Q: What does r²SCAN+rVV10 give for an unsupported 6-cation-layer (001) slab cleaved from ferroelectric o-HfO2 (Pca21) (polar axis c, with 1 HCl taken up on each face per 26 Å² cell, faces named by its polarization as cut) (remark: not checked against measurements; the film left that phase as it relaxed, and what it became depends on the search)?
A: The excess stress per face along the cell's 5.01 Å edge (positive if tensile) is -1.68 N/m, the excess stress per face perpendicular to the cell's 5.01 Å edge (positive if tensile) is -0.32 N/m and the magnitude of the shear excess stress per face along the cell's 5.01 Å edge is 1.68 N/m.